With DFT (r2SCAN), we obtain for CoCu in R$\bar{3}$m an interband part of Im ε(ω) at a photon energy of 3 eV of 11 and an interband part of Im ε(ω) at a photon energy of 5 eV of 4.5.
Calculations on Sc$_3$ZrNi$_2$ in Pmc2$_1$ with DFT (r2SCAN) yield an interband part of Im ε(ω) at a photon energy of 0.5 eV of 56, an interband part of Im ε(ω) at a photon energy of 0.75 eV of 32, an interband part of Im ε(ω) at a photon energy of 1 eV of 24, an interband part of Im ε(ω) at a photon energy of 1.25 eV of 22, an interband part of Im ε(ω) at a photon energy of 1.5 eV of 21 and an interband part of Im ε(ω) at a photon energy of 2 eV of 19.
Calculations on Sc2Mg5Al in Amm2 with DFT (r2SCAN) yield an interband part of Im ε(ω) at a photon energy of 0.5 eV of 72, an interband part of Im ε(ω) at a photon energy of 0.75 eV of 48, an interband part of Im ε(ω) at a photon energy of 1 eV of 38, an interband part of Im ε(ω) at a photon energy of 1.25 eV of 32, an interband part of Im ε(ω) at a photon energy of 1.5 eV of 29 and an interband part of Im ε(ω) at a photon energy of 2 eV of 18.
With DFT (r2SCAN), we obtain for Hf$_3$Zr$_2$As$_2$ in C2/m an interband part of Im ε(ω) at a photon energy of 3 eV of 13 and an interband part of Im ε(ω) at a photon energy of 5 eV of 10.
Calculations on ScTeSe in Cmcm with r2SCAN+rVV10 yield an interband part of Im ε(ω) at a photon energy of 0.5 eV of 2.7, an interband part of Im ε(ω) at a photon energy of 0.75 eV of 1.1, an interband part of Im ε(ω) at a photon energy of 1 eV of 1.5, an interband part of Im ε(ω) at a photon energy of 1.25 eV of 2.1, an interband part of Im ε(ω) at a photon energy of 1.5 eV of 3.1 and an interband part of Im ε(ω) at a photon energy of 2 eV of 8.2.
Calculations on calcium zirconium selenide in P6$_3$/mmc with r2SCAN+rVV10 yield an interband part of Im ε(ω) at a photon energy of 0.5 eV of 8.9, an interband part of Im ε(ω) at a photon energy of 0.75 eV of 5.7, an interband part of Im ε(ω) at a photon energy of 1 eV of 12, an interband part of Im ε(ω) at a photon energy of 1.25 eV of 6.1, an interband part of Im ε(ω) at a photon energy of 1.5 eV of 4.0 and an interband part of Im ε(ω) at a photon energy of 2 eV of 6.8.
Calculations on La$_2$Mg$_3$Sn$_4$ in Cmce with DFT (r2SCAN) yield an interband part of Im ε(ω) at a photon energy of 0.5 eV of 61, an interband part of Im ε(ω) at a photon energy of 0.75 eV of 30, an interband part of Im ε(ω) at a photon energy of 1 eV of 28, an interband part of Im ε(ω) at a photon energy of 1.25 eV of 26, an interband part of Im ε(ω) at a photon energy of 1.5 eV of 24 and an interband part of Im ε(ω) at a photon energy of 2 eV of 20.
Calculations on HfTiNi in Cmcm with DFT (r2SCAN) yield an interband part of Im ε(ω) at a photon energy of 0.5 eV of 45, an interband part of Im ε(ω) at a photon energy of 0.75 eV of 44, an interband part of Im ε(ω) at a photon energy of 1 eV of 39, an interband part of Im ε(ω) at a photon energy of 1.25 eV of 39, an interband part of Im ε(ω) at a photon energy of 1.5 eV of 39 and an interband part of Im ε(ω) at a photon energy of 2 eV of 20.